Within mBEEF, the (10-10) surface of ScOsGe (P-62m) (18.0 Å film) is found to have a vacuum work function of 4.18 eV.